Task: estimate the rev-vdW-DF2 result for the band of the symmetric C-H stretch of CH3 bonded to Si (the lower in wavenumber of 2 such; one mode per cell) at the reacting site after the step O-H* + SiMe2(NMe2)2 → O-SiMe2(NMe2)* + HNMe2 on OH-covered monoclinic HfO2(-111) (2.3 terminal OH nm⁻², 2.3 bridging OH nm⁻²) (1.3 nm² cell) (remark: such values missed their lab check in r2SCAN+rVV10; the product may have lower forms).
Answer: harmonic wavenumber 2901 cm-1

Q: What does r²SCAN+rVV10 give for TiCl4 adsorbed on fluorinated β-Ga2O3(010), with 2.9 terminal F and 8.7 bridging F per nm² (coverage 0.73 per nm², intact) (remark: the surface is metastable, as it has a lower form)?
A: The net Bader charge on the adsorbate is 0.15 e and the vacuum level shift on adsorption is -0.51 eV.

Task: estimate the r²SCAN+rVV10 result for the reaction SiH4(g) + H* → SiH3* + H2(g) (exchange with a surface group; the molecule's Si atom gives one of its own H atoms to the leaving group, and takes the surface's) at a surface Ge atom on H-covered Ge(111) (1.25 nm² cell) (remark: not checked against measurements).
Answer: adsorption energy before reaction (negative if bound) -0.13 eV, reaction energy (from the separated reactants to the separated products) -0.30 eV, reaction energy (from the separated reactants to the adsorbed products, before desorption) -0.32 eV and desorption energy of the gaseous product 0.02 eV

Task: estimate the r²SCAN+rVV10 result for the reaction O-H* + SiMe3(OMe) → O-SiMe3* + MeOH (SiMe3(OMe) = methoxytrimethylsilane) on model SiOCH: methylated a-SiO2, 2.8 Si-CH3 nm⁻², 1.4 OH nm⁻² (1.45 nm² cell) (remark: one patch of a glass that a learned potential made; the slab may have a lower form).
Answer: length of the new Si-O bond in the product 1.65 Å

Q: What does PBE0-D3(BJ) give for the gas-phase reaction Ti(MeCp)Et3 → Ti(MeCp)HEt2 + C2H4 (remark: not checked against measurements)?
A: The reaction enthalpy at 298 K is 130.5 kJ/mol and the reaction entropy at 298 K and 1 bar is 144 J/(mol K).

Q: What does r²SCAN with semicore states give for an O atom (bonded to 1 In, 1 Ga and 1 Zn at 1.84 to 2.10 Å) in a-InGaZnO (In:Ga:Zn = 4:2:3) (defect-free, quenched sample 1) (remark: such values missed their lab check; a learned potential made the glass)?
A: The quadrupole coupling C_Q of ¹⁷O is 5.57 MHz.

Task: estimate the PBEsol ΔSCF on r²SCAN geometries result for a Mo_i center in diamond cubic Si in No. 227 (charge 0, atom: Si with 4 Si at 2.33 to 2.40 Å and 1 Mo at 2.43 Å, 2.4 Å from the defect) (remark: such values missed their lab check; one k-point can split like atoms by about 0.3 eV; the frozen core may make Si's shifts 10 to 20% too large).
Answer: core-level Si 2p binding-energy shift (relative to the perfect crystal) 0.24 eV

Q: What does PBE0-D3(BJ)//ωB97X-D3(BJ) give for the gas-phase dissociation BCl2(NEtMe) → BCl(NEtMe) + Cl (remark: not checked against measurements)?
A: The bond dissociation energy at 0 K is 5.07 eV.

Q: What does HSE06 + a hydrogenic model with r²SCAN's band mass give for a Zn_In center in cubic AlAs4In3 in No. 215 (an ordered alloy) (remark: spin-orbit coupling matters here, and is left out; not checked against measurements)?
A: The transition level above valence band (0/-1) is 0.04 eV and the transition level below conduction band (0/-1) is 0.99 eV.

Q: What does HSE06 (relaxed in HSE06) give for a single N-for-O substitution in an amorphous oxide with cation composition In:Ga:Zn = 3:1:2 (mean over sites, Fermi level at the conduction band minimum, against ½N2 and ½O2) (remark: a learned potential made the glass; not checked against measurements, and a related check on crystals missed)?
A: The formation energy (charge +1) is 5.22 eV, the formation energy (charge 0) is 4.69 eV and the formation energy (charge -1) is 4.06 eV.

Task: estimate the LDA result for Mg/Ta co-substituted wurtzite AlN with cation-site fractions of 16.7% Mg and 8.33% Ta (stress-free, one quasi-random Al36Mg8Ta4N48 cell) (remark: not checked against measurements).
Answer: lattice constant a 3.163 Å and lattice constant c 4.986 Å

Task: estimate the rev-vdW-DF2//r²SCAN+rVV10 result for the removal of one surface atom as GeI4(g) on Si0.5Ge0.5(100)-(2×1), with one H on each dimer atom, after replacing 6.5 H per nm² by I (1.23 nm² cell) (remark: not checked against measurements; an upper bound; one random arrangement of the alloy).
Answer: removal energy (at the easiest site found, with any ligands taken from the surface) 5.22 eV

Task: estimate the r2SCAN result for an O atom (bonded to 1 In and 3 Zn at 1.91 to 2.18 Å) (the lower in coupling of 2 such) in amorphous oxide of In and Zn in the atomic ratio 1:2 (defect-free, quenched sample 1) (remark: such values missed their lab check; a learned potential made the glass; the sign means little, as η is near 1).
Answer: quadrupole coupling C_Q of ¹⁷O 1.40 MHz and field-gradient asymmetry η 0.96

Q: What does ωB97M(2)//PBE0-D3(BJ) give for the gas-phase reaction RhCp(C2H4)(CO) → RhCp(CO) + C2H4 (remark: not checked against measurements; a ground state's spin is unsure)?
A: The bond dissociation enthalpy at 298 K is 213.8 kJ/mol.

Task: estimate the r²SCAN-D4/SMD//B3LYP-D4 with no outer waters result for the aqueous speciation reaction [TiO(HPO4)(H2O)4] + H3PO4 = [TiO(H2PO4)2(H2O)3] + H2O (ligand, in any protonation state: phosphate) (remark: not checked against measurements, and ωB97M-V/SMD's mean absolute error on binding constants is 8.1 log units).
Answer: log10 of the equilibrium constant at 25 °C 9.2

Q: What does r²SCAN + Landauer transport give for the Σ13 (510)[001] symmetric tilt grain boundary in θ-CuAl2 (remark: this method missed its lab check on pure metals' clean boundaries; may include another fault beside the boundary; a lower structure may exist)?
A: The specific resistance is 0.737 fΩ m², the mean electron reflection probability is 40.8 % and the Landauer conductance per area is 0.5534 ×10¹⁵ S/m².